Compound  Symmetry  Theory  Remark  Formation energy [eV/atom]
tetragonal ZnLiSbO4  I-4  RPA@r²SCAN  -  -1.63
TiCo2Ni  P4/mmm  RPA@PBEsol  doubtful: it includes the strain energy of another functional's geometry  -0.27
cubic InNi2Sc  Fm-3m  DFT-HSE06  -  -0.51
tetragonal GaZn2LiO4  I-42m  DFT-PBEsol  -  -1.77
MgGa4P4S  R3m  r²SCAN+D3(BJ)-ATM  doubtful: it includes the strain energy of another functional's geometry  -0.71
SrLaAg2P2  P-3m1  DFT-r2SCAN  -  -0.91
TiNbGa2As2  P4mm  DFT-r2SCAN  -  -0.52
Sc4Fe3Ru  Im-3m  DFT-PBEsol  -  -0.15
MgBeZnTe3  P3m1  DFT-r2SCAN  -  -0.64
monoclinic La3Na3S3Te2Se  Cm  r²SCAN+SOC  -  -1.95
monoclinic ZrSrAs2O8  C2/m  DFT-r2SCAN  -  -2.38
Ca2SnS4  Pbam  DFT-HSE06  -  -1.50
monoclinic Ga2GeTe4  C2/m  DFT-r2SCAN  doubtful: it includes the strain energy of another functional's geometry  -0.15
orthorhombic Zn2AuNiSr  Cmcm  r²SCAN+rVV10  -  -0.33
tetragonal TiSb2  P4/nmm  DFT-HSE06  doubtful: it includes the strain energy of another functional's geometry  -0.28
monoclinic TaLaCa2O6  C2/m  DFT-PBEsol  -  -3.14
tetragonal Pb2ZnCaAs4  I-4  PET-OMat-S (machine-learned potential)  -  -0.13
trigonal Au2Pd3Mg  P-3m1  r²SCAN+rVV10  -  -0.38
Ni2AuGa  P4/mmm  WC  -  -0.24
NaYLuF7  Amm2  DFT-PBEsol  -  -3.77
cubic InBiAu  F-43m  PET-OMat-S (machine-learned potential)  -  -0.09
tetragonal ZnCaSrN2  I4mm  DFT-PBEsol  -  -0.71
monoclinic SrBaN6Cl2  Pm  DFT-HSE06  -  -0.89
trigonal CdAgLaP2  P3m1  PET-OMat-S (machine-learned potential)  -  -0.72